Within AM05, Co4Ga3Ge (P4/mmm, No. 123) is found to have a calculated band gap of 0.00 eV.

Si3C (R3m) (at 10 GPa) was studied in WC, where its calculated band gap equals 0.00 eV.

Within DD-RSH-CAM, NaAgGa2S2Te2 (C2, No. 5) is found to have a calculated band gap of 2.58 eV.

Within HSE06, Al2Te3 (Imm2, No. 44) is found to have a calculated band gap of 1.77 eV. Experiment gives Al2Te3 (phase not stated) a band gap of 2.5 eV.

LiLa2CuO2S2 (P-4m2, No. 115) ((100) in-plane biaxial strain of +1.6%, no out-of-plane cell relaxation) was studied in PBEsol+D3, where its calculated band gap equals 2.05 eV.

Within HSE06, Ce4Mn4SiGe3 (I4mm) (at 15 GPa) is found to have a calculated band gap of 0.00 eV.

c-BAs (uniaxial ε_[001] = +3%, ε⊥ = 0) was studied in HSE06, where its calculated band gap equals 1.62 eV. When unstrained BAs (cubic, F-43m) is measured, the band gap is 1.81 eV.

Within r²SCAN, NaMoTl2F6 (Fm-3m) (+2% biaxial strain in the (111) plane) is found to have a calculated band gap of 1.69 eV.

Within PBEsol, Au2Ag8InSb (C2/m, No. 12) is found to have a calculated band gap of 0.00 eV.

Within LDA+SOC, Sc2SbTe (P4/mmm, No. 123) is found to have a calculated band gap of 0.00 eV.

ordered CoS0.5Te0.5 (P-4m2, No. 115) was studied in SCAN (remark: doubtful: the cell isn't fully relaxed), where its calculated band gap equals 0.00 eV.

FeCoSnSi3 (C2) was studied in r2SCAN-L, where its calculated band gap equals 0.00 eV.

CuHg2InSe4 (I-4) (+1% biaxial strain in the (001) plane) was studied in HSE06, where its calculated band gap equals 0.24 eV.

Within HSE06, ordered Ba0.5Ca2.5SrTa2O9 (P-6, No. 174) is found to have a calculated band gap of 6.00 eV.

monoclinic HfO2 (+1% uniaxial strain parallel to [001]) was studied in mBJ, where its calculated band gap equals 5.74 eV. As measured, unstrained HfO2 (monoclinic, P21/c) has a band gap of 5.8 eV.

GeC (R3m, No. 160) was studied in HSE06, where its calculated band gap equals 2.76 eV.

BaCuPF (P4/nmm, No. 129) was studied in HSE06, where its calculated band gap equals 0.00 eV.

Within HISS+SOC, Ta2HfW3 (Cmmm) is found to have a calculated band gap of 0.00 eV.

Within HSE06, BiInTe2 (R-3m, No. 166) is found to have a calculated band gap of 0.00 eV.

MgZn5S4Se2 (P3m1, No. 156) (under biaxial strain of -1% in the (0001) plane) was studied in r2SCAN+D3(BJ)-ATM, where its calculated band gap equals 2.20 eV.

Y2GeS (I-42d, No. 122) (using the In2GeS cell parameters) was studied in HSE06, where its calculated band gap equals 0.61 eV.

Within HSE06, ordered AlP0.5As0.5 (C2/m, No. 12) (using the Ga2PAs cell parameters) is found to have a calculated band gap of 0.90 eV.

Within optB88-vdW, CuSn2Sb (R3m, No. 160) is found to have a calculated band gap of 0.00 eV.

Ca2SnO4 (Pbam) was studied in HSE06, where its calculated band gap equals 4.55 eV. Measurements on it find a band gap of 5.05 eV.